Calculated properties

Calculations on the (110) surface of Sr4ZnIn3 (space group P4/mmm) (5.6 Å film) with SOGGA yield a calculated band gap of 0.00 eV. Calculations on Pt₇Cu₅ (space group C2/m, No. 12) with r2SCAN meta-GGA yield a calculated band gap of 0.00 eV. With r2SCAN meta-GGA, we obtain for ordered Cd₀.₄Hg₀.₄Zn₀.₂Se (space group I4̄m2, No. 119) a calculated band gap of 0.30 eV. Calculations on the (11-20) surface of MoRuGe (space group P-6m2) (4.2 Å film) with HSE06 hybrid DFT yield a calculated band gap of 0.00 eV. With HSE06 hybrid DFT, we obtain for a (010)-cut slab of ZrRuIn (about 12 Å thick ({001} on the underlying tetragonal axes)) a calculated band gap of 0.00 eV. With HSEsol, we obtain for SnHgS₂ (space group P1̄, No. 2) a calculated band gap of 0.00 eV. Calculations on a (112̄0) slab of FeIr₂Pd (space group R3̄m, No. 166) (8.1 Å film) with r2SCAN meta-GGA yield a calculated band gap of 0.00 eV. Measurements on bulk KF (rocksalt, Fm-3m) find a band gap of 10.7 eV. With WC, we obtain for a (110) slab of KF (space group Pm3̄m, No. 221) (11.2 Å film) (remark: doubtful: the pseudopotential, basis or grid may have caused an error) a calculated band gap of 5.74 eV. With HSE06 hybrid DFT, we obtain for a (100)-cut slab of TaAsO₅ (about 10 Å thick (on the ordered crystal's own axes), with S for the outermost O) a calculated band gap of 2.47 eV. With GGA-PBEsol, we obtain for NiAg₇ (space group Fmmm, No. 69) a calculated band gap of 0.00 eV. With HSE06 hybrid DFT, we obtain for a (110) slab of AuAg₈ (space group I4/mmm, No. 139) (6.1 Å film) a calculated band gap of 0.00 eV. Calculations on Ta₄FeCo (space group I422, No. 97) with r2SCAN meta-GGA yield a calculated band gap of 0.00 eV. With HSE06 hybrid DFT, we obtain for La₂H₅ (space group I4₁/amd, No. 141) a calculated band gap of 0.00 eV. Calculations on Ni₅As (space group C2/m, No. 12) with HSE06 hybrid DFT yield a calculated band gap of 0.00 eV. Calculations on a (112̄0) slab of ordered Hf₁.₅Zr₀.₅BiP (space group P3m1, No. 156) (7.6 Å film) with HSE06 hybrid DFT yield a calculated band gap of 0.00 eV. Calculations on NbWMo₂Si₂Ge₆ (space group Imm2, No. 44) with GGA-PBEsol yield a calculated band gap of 0.00 eV.